Calculations on CaPbO3 [C2/m, #12] with WC yield a hole mass (harmonic mean over directions) of 2.275 m_e.
With r²SCAN, we obtain for ScGaSe2O6F2 [Pm, #6] (remark: doubtful) a hole mass (harmonic mean over directions) of 2.236 m_e.
With rev-vdW-DF2, we obtain for MgGeAs2 [Pna21] a hole mass (harmonic mean over directions) of 0.176 m_e.
Calculations on Au2SiS3 [Cmc21, #36] with r²SCAN+D3(BJ)-ATM yield a hole mass (harmonic mean over directions) of 0.636 m_e.
Calculations on Rb4TlBr5 [I4] with HSE (remark: doubtful) yield a hole mass (harmonic mean over directions) of 1.169 m_e.
With HLE16, we obtain for Be2ZnHgS4 [P-42m, #111] a hole mass (harmonic mean over directions) of 0.566 m_e.
With AM05, we obtain for YGaN2 [P-4m2] a hole mass (harmonic mean over directions) of 1.380 m_e, a shear modulus (Hill average) of 32.10 GPa, a Young's modulus (Hill average) of 89.00 GPa, an elastic constant C11 of 214.2 GPa and an elastic constant C12 of 65.65 GPa.
Calculations on CsRb2MgCl5 [Immm, #71] with DFT-LDA (remark: doubtful) yield a hole mass (harmonic mean over directions) of 2.512 m_e.
Calculations on CsRbMg2Bi2 [P4mm, #99] with GGA-PBEsol yield a hole mass (harmonic mean over directions) of 0.384 m_e, a shear modulus (Hill average) of 11.10 GPa, a Young's modulus (Hill average) of 27.61 GPa, an elastic constant C11 of 43.75 GPa and an elastic constant C12 of 6.77 GPa.
Calculations on BaPbCl4 [P4/mmm, #123] with r²SCAN-L yield a hole mass (harmonic mean over directions) of 1.594 m_e.
Calculations on K2TlTaSe4 [I-42m, #121] with GGA-PBEsol (remark: doubtful) yield a hole mass (harmonic mean over directions) of 0.833 m_e.
With TM, we obtain for Cu4Zn2Si2SeS7 [Pm, #6] (remark: doubtful) a hole mass (harmonic mean over directions) of 0.767 m_e.
Calculations on SrCaMgAsP [Cmc21, #36] with GGA-PBEsol yield a hole mass (harmonic mean over directions) of 0.329 m_e, a shear modulus (Hill average) of 32.51 GPa, a Young's modulus (Hill average) of 79.24 GPa, a highest zone-centre vibration of the computed cell of 309.5 cm⁻¹, an energy of mixing from SrCaMgP2 and SrCaMgAs2 in the Cmc21 structure of 1.802 meV/atom and a Poisson's ratio (Hill average) of 0.219.
With GGA-PBEsol, we obtain for Mg2ZnCd2S5 [Imm2, #44] a hole mass (harmonic mean over directions) of 0.630 m_e, a shear modulus (Hill average) of 20.15 GPa, a Young's modulus (Hill average) of 54.58 GPa, a highest zone-centre vibration of the computed cell of 357.1 cm⁻¹, an energy of mixing from Mg2Zn3S5 and Mg2Cd3S5 in the Imm2 structure of 1.881 meV/atom and a Poisson's ratio (Hill average) of 0.354.
Calculations on HfTiZrNi4Sb4 [I-4] with r²SCAN (remark: doubtful) yield a hole mass (harmonic mean over directions) of 0.700 m_e.
With GGA-PBEsol, we obtain for Li3PSSe3 [Cm] a hole mass (harmonic mean over directions) of 0.968 m_e, a shear modulus (Hill average) of 9.37 GPa, a Young's modulus (Hill average) of 25.43 GPa, a Poisson's ratio (Hill average) of 0.357 and a longitudinal speed of sound in a polycrystal of 3.695 km/s.
With r²SCAN+D3(BJ), we obtain for ScZnAlO4 [Imma] a hole mass (harmonic mean over directions) of 1.141 m_e.
Calculations on β-SrCN2 [R-3m, #166] (at 6 GPa) with TPSS yield a hole mass (harmonic mean over directions) of 0.828 m_e.
Calculations on MgCd4Se4S [P1] with PBEsol+D3(BJ) yield a hole mass (harmonic mean over directions) of 0.271 m_e.
Calculations on MgHgF4 [P4/mmm] with GGA-PBEsol (remark: doubtful) yield a hole mass (harmonic mean over directions) of 2.610 m_e.
Calculations on AgAl3Sb2Te2 [P-4m2, #115] with r²SCAN yield a hole mass (harmonic mean over directions) of 0.280 m_e.
With r²SCAN, we obtain for RbScO2 [I-42d, #122] a hole mass (harmonic mean over directions) of 2.025 m_e.
Calculations on K2MgSiS4 [I-42m, #121] with DFT-LDA yield a hole mass (harmonic mean over directions) of 1.336 m_e.
Calculations on Ag2HgSnS4 [I-42m, #121] with r²SCAN yield a hole mass (harmonic mean over directions) of 0.178 m_e.